Computed values

Task: estimate the r2SCAN+rVV10 result for rock salt AlN with Ga on 50% of the cation sites (stress-free, one quasi-random Al24Ga24N48 cell).
Answer: mean Bader charge of Al 2.54 e, mean Bader charge of Ga 1.78 e and mean Bader charge of N -2.16 e